With scalar-relativistic CCSD(T), we obtain for an isolated pair of neutral S and Os atoms (lowest electronic state found, relative to the separate atoms) (remark: not checked against measurements) an E_int at R = 0.4 Å of 3313.6 eV, an E_int at R = 0.45 Å of 2339.3 eV, an E_int at R = 0.5 Å of 1681.3 eV, an E_int at R = 0.6 Å of 926.5 eV, an E_int at R = 0.7 Å of 547.2 eV and an E_int at R = 0.8 Å of 332.6 eV.

Calculations on a two-atom system of uncharged Zn and Cd in free space (lowest electronic state found, relative to the separate atoms) with scalar-relativistic Hartree-Fock (remark: not checked against measurements) yield an E_int at R = 0.35 Å of 6013.3 eV, an E_int at R = 0.4 Å of 4196.1 eV, an E_int at R = 0.45 Å of 3031.7 eV, an E_int at R = 0.5 Å of 2165.3 eV, an E_int at R = 0.6 Å of 1146.5 eV and an E_int at R = 0.7 Å of 662.0 eV.

With scalar-relativistic r²SCAN, we obtain for a two-atom system of uncharged Fe and Cd in free space (lowest electronic state found, relative to the separate atoms) (remark: not checked against measurements) an E_int at R = 0.7 Å of 586.0 eV, an E_int at R = 0.8 Å of 348.9 eV, an E_int at R = 0.9 Å of 219.3 eV, an E_int at R = 1 Å of 142.2 eV, an E_int at R = 1.1 Å of 93.03 eV and an E_int at R = 1.2 Å of 61.49 eV.

Calculations on a two-atom system of uncharged B and Mo in free space (lowest electronic state found, relative to the separate atoms) with scalar-relativistic PBE0 (remark: not checked against measurements) yield an E_int at R = 0.4 Å of 864.6 eV, an E_int at R = 0.45 Å of 624.3 eV, an E_int at R = 0.5 Å of 462.1 eV, an E_int at R = 0.6 Å of 267.8 eV, an E_int at R = 0.7 Å of 159.8 eV and an E_int at R = 0.8 Å of 95.04 eV.

Calculations on a two-atom system of uncharged Be and I in free space (lowest electronic state found, relative to the separate atoms) with scalar-relativistic PBE0 (remark: not checked against measurements) yield an E_int at R = 1.6 Å of 1.643 eV, an E_int at R = 1.8 Å of -1.491 eV and an E_int at R = 2 Å of -2.681 eV.

Calculations on a two-atom system of uncharged Y and In in free space (lowest electronic state found, relative to the separate atoms) with scalar-relativistic CCSD(T) (remark: not checked against measurements; less sure, as one determinant describes the pair poorly) yield an E_int at R = 2.2 Å of 2.009 eV, an E_int at R = 2.4 Å of 0.164 eV and an E_int at R = 2.6 Å of -0.736 eV.

With scalar-relativistic ωB97M-V, we obtain for a two-atom system of uncharged P and Ag in free space (lowest electronic state found, relative to the separate atoms) (remark: not checked against measurements) an E_int at R = 0.25 Å of 7619.4 eV, an E_int at R = 0.3 Å of 5054.7 eV, an E_int at R = 0.35 Å of 3517.0 eV, an E_int at R = 0.4 Å of 2468.0 eV, an E_int at R = 0.45 Å of 1767.1 eV and an E_int at R = 0.5 Å of 1298.6 eV.

Calculations on a two-atom system of uncharged I and Au in free space (lowest electronic state found, relative to the separate atoms) with scalar-relativistic PBE0 (remark: not checked against measurements) yield an E_int at R = 0.4 Å of 8901.8 eV, an E_int at R = 0.45 Å of 6222.5 eV, an E_int at R = 0.5 Å of 4507.3 eV, an E_int at R = 0.6 Å of 2528.5 eV, an E_int at R = 0.7 Å of 1464.9 eV and an E_int at R = 0.8 Å of 879.9 eV.